Simulation summary

Formula & Space group & System & Method & Density of states within about 0.4 eV of the Fermi level [states/eV per atom] \\
\hline
V2MoTi & Immm & - & DFT-HSE06 & 1.286 \\
Hf3Ir6Zn2Ga & Immm & - & DFT-HSE06 & 0.214 \\
Y5Si2O12 & C2/m & - & HSEsol & 0.362 \\
ScTi & P-6m2 & 1 + 1 superlattice & DFT-HSE06 & 0.871 \\